DFT results

Ti$_2$ZrVGe$_2$ (space group P$\bar{4}$m2) by SG4 → formation enthalpy -0.6 eV atom⁻¹
ordered HgS$_{0.2}$Se$_{0.8}$ (space group I$\bar{4}$m2) by PBEsol → elastic stiffness constant C$_{44}$ 21.79 GPa, ν (Hill average) 0.376, polycrystalline longitudinal elastic wave velocity v$_l$ 3.008 km/s, transverse wave speed c$_T$ in a polycrystalline solid 1.341 km/s, Θ$_D$ (elastic) 148.2 K
YZrPb (space group P4/nmm) by SevenNet-0 (machine-learned potential) → atomic volume 27 Å³ per atom
HgGa$_4$Bi$_4$Te (space group R3m), with the lattice vectors of HgGa$_4$Sb$_4$Te by vdW-DF-cx → density of states N(E) averaged over approximately E$_F$ ± 0.2 eV 0.069 states/eV per atom
LuMoO$_4$Cl (space group P$\bar{1}$), +2% biaxial strain parallel to (001) by r2SCAN → maximum distance from Cl to its first-shell neighbors 2.691 Å, out-of-plane strain normal to (001) -1.722 %
GdSnS (space group P4/nmm) by PBEsol → elastic stiffness constant C$_{44}$ -0.74 GPa, maximum local spin moment 6.916 Bohr magnetons
rock-salt MgSe (space group Fm-3m) by WC → atomic volume 20 Å³ per atom
AuCuAg (space group P3m1) by r2SCAN → density of states N(E) averaged over approximately E$_F$ ± 0.2 eV 0.275 states/eV per atom, ħω_p (directional average) 8.188 eV, ħω_p,ab 8.304 eV, ħω_p,c 7.951 eV, direction-averaged resistivity scaling figure of merit (ρ$_{0λ}$) 9.137 10⁻¹⁶ Ω m², in-plane ρ$_0$ × λ (⊥ c) 9.013 10⁻¹⁶ Ω m²